We ran DFT-r2SCAN on hexagonal Au1 In1 Ti1 (space group P6₃/mmc, #194) and found that its mean Bader charge (Ti) is 1.20 e, its mean Bader charge (Au) is -1.41 e and its mean Bader charge (In) is 0.21 e. When tetragonal As1 S1 U1 (space group P4/nmm, #129) is calculated with DFT-r2SCAN, the mean Bader charge (U) is 1.83 e, the mean Bader charge (As) is -0.58 e and the mean Bader charge (S) is -1.25 e. When orthorhombic Pd1 Pt1 Zr2 (space group Amm2, #38) is calculated with DFT-r2SCAN, the mean Bader charge (Zr) is 1.71 e, the mean Bader charge (Pd) is -1.51 e and the mean Bader charge (Pt) is -1.92 e. When orthorhombic La10 Ni1 Si5 (space group Fmm2, #42) is calculated with DFT-r2SCAN, the mean Bader charge (La) is 1.02 e, the mean Bader charge (Ni) is -1.47 e and the mean Bader charge (Si) is -1.74 e. When V2O3F3 (space group Cm) is calculated with r2SCAN+U+rVV10, the mean Bader charge (V) is 2.32 e, the mean Bader charge (O) is -0.85 e and the mean Bader charge (F) is -0.70 e. When CoIrTe6 (space group R-3) is calculated with DFT-r2SCAN, the mean Bader charge (Co) is 0.10 e, the mean Bader charge (Ir) is -0.43 e and the mean Bader charge (Te) is 0.05 e. When monoclinic Ca3 P1 Sb1 (space group Cm, #8) is calculated with r2SCAN+rVV10, the mean Bader charge (Ca) is 1.41 e, the mean Bader charge (Sb) is -2.09 e and the mean Bader charge (P) is -2.14 e. We ran DFT-r2SCAN on rhombohedral Fe8 Hf3 Nb1 (space group R3m, #160) and found that its mean Bader charge (Hf) is 1.34 e, its mean Bader charge (Nb) is 0.75 e and its mean Bader charge (Fe) is -0.60 e. When tetragonal ordered NaI₀.₈Br₀.₂ (space group I4/mmm, #139) is calculated with r2SCAN+rVV10, the mean Bader charge (Na) is 0.87 e, the mean Bader charge (I) is -0.86 e and the mean Bader charge (Br) is -0.89 e. When alpha′H-dicalcium silicate (space group Pnma, #62) is calculated with DFT-r2SCAN, the mean Bader charge (Ca) is 1.62 e, the mean Bader charge (Si) is 3.30 e and the mean Bader charge (O) is -1.63 e. When rhombohedral Au1 Ca3 Ni8 (space group R3m, #160) is calculated with DFT-r2SCAN, the mean Bader charge (Ca) is 1.27 e, the mean Bader charge (Ni) is -0.39 e and the mean Bader charge (Au) is -0.67 e. When orthorhombic Cs1 Hg1 Sc1 Se3 (space group Cmcm, #63) is calculated with r2SCAN+rVV10, the mean Bader charge (Cs) is 0.80 e, the mean Bader charge (Hg) is 0.24 e, the mean Bader charge (Sc) is 1.83 e and the mean Bader charge (Se) is -0.96 e. When triclinic C₁₇H₁₀AgF₅N₄O₂ (space group P-1, #2) is calculated with r2SCAN+rVV10, the mean Bader charge (Ag) is 0.66 e, the mean Bader charge (C) is 0.41 e, the mean Bader charge (O) is -1.25 e, the mean Bader charge (N) is -0.72 e, the mean Bader charge (H) is 0.11 e and the mean Bader charge (F) is -0.67 e. We ran DFT-r2SCAN on monoclinic Au4 Ca3 Si2 (space group C2/m, #12) and found that its mean Bader charge (Ca) is 1.47 e, its mean Bader charge (Au) is -1.17 e and its mean Bader charge (Si) is 0.14 e. We ran r2SCAN+rVV10 on orthorhombic Cs1 Er1 Te3 Zn1 (space group Cmcm, #63) and found that its mean Bader charge (Cs) is 0.78 e, its mean Bader charge (Er) is 1.80 e, its mean Bader charge (Zn) is 0.53 e and its mean Bader charge (Te) is -1.04 e. When monoclinic In2 Nb4 Ta5 (space group C2/m, #12) is calculated with DFT-r2SCAN, the mean Bader charge (Ta) is 0.06 e, the mean Bader charge (Nb) is 0.23 e and the mean Bader charge (In) is -0.61 e.